DFT results

crystal & space group & case & functional & CBM depth below vacuum [eV] \\
\hline
orthorhombic GeSiO4(110) & C2221 & thickness t = 15.2 Å & DFT-r2SCAN & 3.87 \\